Task: estimate the optB88-vdW//rev-vdW-DF2 result for the reaction Ru(CH2CHCH2)2(cod)* → Ru(CH2CHCH2)(CH2CHCH)(cod)* + H* on Ru(0001) precovered with 10.1 H per nm² (1.59 nm² cell, cod: 1,5-cyclooctadiene) (remark: the same calculation in rev-vdW-DF2 missed its lab check on clean surfaces' barriers; the search may have missed a lower arrangement of the layer; the barrier may be too low, as DFT didn't follow the whole path; any barrier to entering the layer is left out).
Answer: transition-state energy relative to the gas-phase reactant -0.84 eV

Task: estimate the rev-vdW-DF2 result for the reaction HCOOH* → CHOH* + O* on Mo(321) precovered with 2.4 (Cp) per nm² (1.67 nm² cell) (remark: this method missed its lab check on clean surfaces' barriers; the layer has a lower arrangement that the search missed; any barrier to entering the layer is left out).
Answer: transition-state energy relative to the gas-phase reactant -1.43 eV